Ti2Pt2GeSi (R3m); vdW-DF-cx; calculated maximum bandgap in the neighbourhood of the Fermi energy: 0.889 eV; calculated HOMO-LUMO gap: 0.889 eV
CaFeO2Cl (C2/m), neutral Ca antisite on the Fe site, 30-atom simulation cell; HSEsol (remark: not the ground state; doubtful); calculated maximum bandgap in the neighbourhood of the Fermi energy: 1.388 eV
In2GaSb3 (indium gallium antimonide) (P2_1); M06 (remark: doubtful: the run may have ended in a false, metastable or unconverged electronic or spin state); calculated maximum bandgap in the neighbourhood of the Fermi energy: 0.345 eV; calculated HOMO-LUMO gap: 0.345 eV
scheelite hafnium germanate, Ir on the Hf site, site fraction 1/10; DD-RSH-CAM (remark: doubtful); calculated maximum bandgap in the neighbourhood of the Fermi energy: 3.736 eV